Calculated properties

*CH3C(CH)CH2 → *CH2C(CH)CH2 + *H over Ru(10-15) by rev-vdW-DF2 => C-H distance in the transition state (breaking bond) 1.43 Å, magnitude of the transition state's imaginary frequency (rigid slab) 789 cm-1, net Bader charge on the adsorbate in the transition state -0.70 e, zero-point correction to the forward barrier -0.16 eV